Calculations on [Cu(NH3)(OH)] (solvent: water) (linear, spin multiplicity 1) with B3LYP-D4/C-PCM with no outer waters yield a bond length r(O-H) at the H bearing the most positive charge of 0.969 angstrom, a ZPVE of 131.5 kJ mol⁻¹ and a coordination number of the Cu center of 2.
With ωB97M-V//PBE0-D3(BJ), we obtain for the gas-phase reaction BiMe2(SiMe3) → BiMe2 + SiMe3 (remark: not checked against measurements) a bond-breaking enthalpy at 298 K of 228.7 kJ mol⁻¹, a Gibbs free energy change of the reaction at 298 K and 1 bar of 178 kJ mol⁻¹, a Gibbs free energy change of the reaction at 500 K and 1 bar of 143 kJ mol⁻¹ and a Gibbs free energy change of the reaction at 700 K and 1 bar of 108 kJ mol⁻¹.
Calculations on SiH3SiH2 adsorbed on the Ir(111) surface precovered with 13.6 × 10^14 F atoms/cm² (1.03 nm² surface supercell) with RPBE//rev-vdW-DF2 (remark: the same calculation in rev-vdW-DF2 missed its lab check on clean surfaces) yield a formation energy (reference species: SiH4(g), H2(g)) of -0.55 eV.
With LDA, we obtain for tetragonal (P42/nmc) Hf0.5Zr0.5O2 with Sc on 6.25% of the cation sites and compensating vacancies on 1.56% of the O sites (clamped to the polar phase's (001) plane at -2% biaxial strain, in its own lowest orientation, one quasi-random Hf15Zr15Sc2O63 cell) (remark: the same calculation in r2SCAN+rVV10 missed its lab check) an orientationally averaged static dielectric constant, clamped cell of 36.4, a zero-frequency out-of-plane permittivity, strain-clamped, with in-plane fourfold axis of 47.3, a minimum principal value of the static relative permittivity tensor at fixed strain of 20.3, a middle principal static relative permittivity at fixed strain of 40.1 and an ε_max^S (static, largest principal value) of 48.7.
Calculations on HBr(ads) on a-Al2O3, OH site density 7.2 /nm² (adsorbed without dissociation, 0.90/nm²) with r2SCAN+rVV10 (remark: not checked against measurements; one small patch, and a learned potential made the glass; the surface is metastable, as it has a lower form; at best metastable, as a reacted form is lower in r2SCAN+rVV10) yield an adsorption energy (negative if bound) of -0.52 eV.
With r2SCAN+rVV10, we obtain for a gain peak (mostly the symmetric C-H stretch of CH3 bonded to Si) in the infrared difference spectrum (after less before, reacting groups only, field normal to the surface, 20 cm-1 line width) of the step Si-H* + SiMe3(NMe2) → Si-SiMe3* + HNMe2 on Si(100)-(2×1):H with one H bonded to each Si of every dimer (1.2 nm² supercell) (remark: not checked against measurements; this method's intensities are noisy on Si and Ge, and weak ones by twofold or more; the product may have lower forms) an IR intensity increase ΔI per cell, as one line of the same peak height of 8.1 km/mol.
Calculations on a random diamond-cubic Si0.167Ge0.833 alloy with r2SCAN yield a cell length a of 5.635 angstrom, an average bond length between germanium atoms of 2.454 angstrom, a mean Ge-Si bond distance of 2.413 angstrom and an average bond length between silicon atoms of 2.372 angstrom.
With transition-state theory on r2SCAN+rVV10, we obtain for dicarbonyl(cyclopentadienyl)(ethyl)ruthenium adsorbed on a full inhibitor layer of (dimethylamino)trimethylsilane (bound by SiMe3(NMe2) + H* → SiC3H9* + C2H7N; 0.7 per nm²) on SiOCH, modeled as methylated amorphous SiO2 with 2.8 Si-CH3 and 1.4 OH per nm² (surface cell area 1.45 nm², p = 10 Pa) (remark: not checked against measurements; one patch of a glass that a learned potential made; the slab may have a lower form; with estimated vibrations) a log10 of the equilibrium fractional coverage by the intact molecule at 250 °C, ignoring reactions of -8.9.
With r2SCAN + Boltzmann transport, we obtain for clean and atomically smooth fcc Rh(111) surface (slab supercell with a 100 Å² surface area per side) (remark: this method missed its lab check) a 1 - p (0 for a specular surface) of 0.634, a one surface's contribution to (ρ − ρ_0)d in a thick film of 3.29 μΩ cm nm, a drift-momentum loss fraction 1 − p on electron scattering, as calculated before relaxation (specular = 0) of 0.634 and a (ρ_film − ρ_0)·t/2 for a thick film with two identical, totally diffuse surfaces of 5.19 μΩ cm nm.
Calculations on a Ga atom (bonded to 5 O; 3.91 Å from the defect) at an O vacancy holding one H (charge +1; as H on metal; the missing O was bonded to 3 Ga; nearest metals Ga at 1.8 Å, Ga at 1.8 Å, Ga at 2.2 Å, Ga at 3.5 Å and Ga at 3.9 Å) in indium gallium oxide (amorphous, 1 In per 5 Ga) with r2SCAN (remark: such values missed their lab check; a learned potential made the glass) yield a nuclear quadrupole coupling constant C_Q of ⁷¹Ga of -9.6 MHz and an electric-field-gradient (EFG) asymmetry η of 0.79.
Calculations on Fe in an interstitial position (Fe(i)) in GaN (charge +3, spin 5/2, about C3v symmetry, nucleus: Ga with 4 N at 1.88 to 2.06 Å and 1 Fe at 2.54 Å, 2.54 Å from the atom with the most spin, mean of 3 alike) with DD-PBE0 on HSE06 geometries (remark: the isotropic part lacks core polarization) yield a ⁶⁹Ga isotropic hyperfine coupling of -6.69 MHz and an axial hyperfine coupling constant b of ⁶⁹Ga (with A∥ = a + 2b) of -0.58 MHz.
With HSE06, we obtain for near-interfacial nitrogen vacancy in the Si3N4/Si(001) system (0.3 Å into the amorphous Si3N4 from interface 1, total charge +1, reaction: among the atoms of the N vacancy + H2, a step that breaks H-H and forms Si-H, Si-N and Si-H) (remark: one path at one site in one model; not checked against measurements) an energy change of the reaction (products minus reactants) of -2.26 eV.
With DLPNO-CCSD(T)/CBS//B3LYP-D4 plus ωB97M-V/SMD solvation, we obtain for the reaction of HCl with GeH2(GeH3)2 in water to give GeHCl(GeH3)2 and H2 (1 M in pure H2O, no dissociation, no explicit solvent waters) (remark: checked against only a few measurements) a G(products) − G(reactants) at 25 °C of -48.8 kJ mol⁻¹.
With rev-vdW-DF2, we obtain for indium atom replacing bismuth in a free-standing BiOCl monolayer a stable charge state at midgap Fermi level of 0.00 e.
Calculations on a stack of HfO2/nitrided SiO2 on Si(001) (interface 1, the upper (001) face of Si against SiO2) with HISS (remark: one small model of the interface; the same calculation in HSE06 missed its lab check) yield a valence band offset, E_VBM(Si) − E_VBM(a-SiO2) of 4.27 eV and a conduction band offset (CBO) of amorphous SiO2 relative to Si, positive if the amorphous SiO2 CBM is higher of 2.86 eV.
Calculations on the reaction InCl2* + F* + HCl(g) → InCl3* + HF(g) at a top In atom (originally bonded to 6 F) on InF3(01-12) (1.17 nm² cell) with HSE06-D3(BJ)//r2SCAN+rVV10 (remark: not checked against measurements; a state may be metastable) yield a reaction energy of the ligand's uptake of -0.03 eV.
With optB88-vdW//r2SCAN+rVV10, we obtain for the reaction HfI4 → HfI3* + I* at a full inhibitor layer of 3-hexyne (bound by hexyne → C6H9* + ½ H2; 3.4 per nm²), less one molecule per cell, on bare W(110) surface (1.48 nm² surface unit cell) (remark: not checked against measurements; an unconfirmed saddle) an E_TS relative to the separated reactants of -1.75 eV and an E_TS(inhibited) − E_TS(uninhibited), each at its best site of 2.72 eV.
With a collision-limit estimate on ωB97M(2)//PBE0-D3(BJ), we obtain for the gas-phase reaction MgI2 → MgI + I (remark: not checked against measurements) an upper bound on log10(k∞/s⁻¹) at 200 °C of -18.7, an upper bound on log10(k∞/s⁻¹) at 300 °C of -12.5 and an upper bound on log10(k∞/s⁻¹) at 400 °C of -8.2.
With HSE06, we obtain for interstitial H in amorphous Ga-Zn oxide (Ga:Zn = 1:2) (156-atom sample no. 6, Fermi level at the conduction band minimum, against ½H2) (remark: a learned potential made the glass; the activation energy is too high, to judge by measurements; a lower path may be missing) an E_form,min + E_mig (long-range), charge +1 of 0.81 eV.
Calculations on a substrate-free HfO2 film with a thickness of 4 cation layers, cut parallel to the (011) plane of the polar Pca21 crystal (bulk P ∥ c, clean slab) with r2SCAN+rVV10 (remark: not checked against measurements; it may have no barrier to the lower form; only metastable) yield an eff. coordination no., cation layer 1 from the positive-polarization side of 4.7, an eff. coordination no., cation layer 2 from the positive-polarization side of 6.2, an eff. coordination no., cation layer 3 from the positive-polarization side of 6.3 and an eff. coordination no., cation layer 4 from the positive-polarization side of 5.2.
With scalar-relativistic r2SCAN, we obtain for an isolated neutral O–Y atom pair (b = 0 trajectory on the lowest electronic state found, as a function of relative translational energy) (remark: not checked against measurements) a distance of closest approach at 1 eV of 1.317 angstrom, a distance of closest approach at 3 eV of 1.280 angstrom, a distance of closest approach at 10 eV of 1.187 angstrom, a distance of closest approach at 30 eV of 1.039 angstrom, a distance of closest approach at 100 eV of 0.839 angstrom and a distance of closest approach at 300 eV of 0.644 angstrom.
With HSE06 on r2SCAN geometries, we obtain for an O atom (neighbours In at 2.10 Å (which has 5 O), In at 2.25 Å (4 O), In at 2.41 Å (6 O), In at 2.42 Å (6 O); 2.83 Å from the defect) at an O vacancy (charge +1; the missing O was bonded to 3 In; nearest metals In at 2.1 Å, In at 2.5 Å, In at 2.6 Å, In at 3.1 Å and In at 3.3 Å) in indium zinc oxide (amorphous, 5 In per 1 Zn) (remark: a learned potential made the glass; it may ionize in a larger cell; this form is never the stable one in HSE06) an integrated s spin density within the atom's PAW sphere of 0.010 electrons and an α minus β p-electron population in the atom's PAW sphere of 0.079 electrons.
Calculations on the gas-phase dissociation Ir(NO)⁻ → Ir + NO⁻ with ωB97M-V//ωB97X-D3(BJ) (remark: not checked against measurements; unsure, as CCSD(T) disagrees; includes a large, rough spin-orbit shift) yield a reaction energy for dissociation at 0 K of 3.44 eV.
Calculations on gaseous Mo(NtBu)(NH2)⁺ (triplet, cation of: amido(tert-butylimido)molybdenum) with B2GP-PLYP-D3(BJ)//ωB97X-D3(BJ) (remark: the singlet is spin-contaminated, so the true gap is probably about twice this; spin-contaminated) yield an electronic energy difference (singlet minus triplet) of 0.08 eV.
With r2SCAN+rVV10, we obtain for Ruddlesden-Popper-type Sr3Ti2O7 with lead substituting for 2 of the strontium atoms in 2 formula units (lowest arrangement found, stress-free, space group P-1, the ideal Ruddlesden-Popper cell's axes a ≤ b) (remark: not checked against measurements) a lattice parameter along the a axis of 3.885 angstrom, a b-axis length of 3.923 angstrom, a lattice constant c of 20.496 angstrom, a volume per f.u. of 156.07 Å³, an average cation–anion–cation bond angle between linked octahedra of 172.4 ° and a max(abs(α − 90°), abs(β − 90°), abs(γ − 90°)) of 2.2 °.
With HSE06 on r2SCAN geometries, we obtain for a Zn atom (neighbours O at 1.93, 2.01 and 2.02 Å; H at 1.68 and 1.99 Å; nearest metal Zn at 2.65 Å; 1.68 Å from the defect) at an O vacancy holding two H (charge +1; as two H on metals; the missing O was bonded to 1 In and 3 Zn; nearest metals Zn at 1.8 Å, Zn at 1.9 Å, Zn at 2.1 Å, In at 2.6 Å and Ga at 3.2 Å) in amorphous phase of In-Ga-Zn-O with 1:1:4 cation stoichiometry (remark: a learned potential made the glass; this form is never the stable one in HSE06) an integrated s spin density within the atom's PAW sphere of -0.001 electrons, an α minus β p-electron population in the atom's PAW sphere of 0.013 electrons and a l = 2 spin population in the atom's PAW augmentation sphere of 0.043 electrons.
Calculations on I transfer from adsorbed SiHI2 to the Mo/Si-terminated tetragonal MoSi2(110) surface to give SiHI* and I* with rev-vdW-DF2 yield a Si-I bond length in the transition state (breaking bond) of 4.22 angstrom, a magnitude of the imaginary vibrational wavenumber at the saddle point, slab kept rigid of 43 cm^-1, a net atomic Bader charges summed over the adsorbate in the transition state of -0.57 e and a ΔZPE‡ (forward) of -0.02 eV.
Calculations on the gas-phase reaction Hf(OMe)4(OH2) → Hf(OMe)4 + H2O with a collision-limit estimate on PBE0-D3(BJ) (remark: not checked against measurements; at the collision or kT/h limit) yield an upper bound on log10(k∞/s⁻¹) at 300 °C of 13.1 and an upper bound on log10(k∞/s⁻¹) at 400 °C of 13.1.
With a collision-limit estimate on PBE0-D3(BJ), we obtain for the gas-phase reaction RuCl3 → RuCl2 + Cl (remark: not checked against measurements; spin-orbit coupling is treated only roughly) an upper bound on log10(k∞/s⁻¹) at 200 °C of -11.5, an upper bound on log10(k∞/s⁻¹) at 300 °C of -6.8 and an upper bound on log10(k∞/s⁻¹) at 400 °C of -3.5.
Calculations on an isolated pair of neutral Y and Mo atoms (lowest electronic state found, head-on collision, by centre-of-mass energy) with scalar-relativistic Hartree-Fock (remark: not checked against measurements) yield a distance of closest approach at 3000 eV of 0.4684 angstrom.
With harmonic transition-state theory on RPBE//rev-vdW-DF2, we obtain for the reaction CH2NH2* → CH2* + NH2* on Ni-terminated δ-Ni2Si(100) (axes b < a < c) a log10 of the forward rate constant in s⁻¹ at 200 °C of 2.3, a log10 of the forward rate constant in s⁻¹ at 300 °C of 4.3, a log10 of the forward rate constant in s⁻¹ at 400 °C of 5.7 and a log10 of the backward rate constant in site⁻¹ s⁻¹ at 300 °C and unit coverages of 2.0.
With transition-state theory on r2SCAN+rVV10, we obtain for the reaction Si-O + HF → Si-F + H-O of one molecule with one Si-O bond in a-Zn2SiO4 (for cleavage of one typical Si–O bond of length 1.65 Å, Si center bound to 4 O, departing O bound to 1 Si and 2 Zn, angles at O of 117° and 134° to the bond) (remark: not checked against measurements; a learned potential made the glass; other bonds change too; may be several orders of magnitude too high; the search is unsure in glasses with a metal; the highest of 3 saddles; includes the molecule's move from another atom, where it may react more easily; no tunnelling or back reaction) a log₁₀ k (k in s⁻¹, from the reactant complex, 25 °C) of -5.3.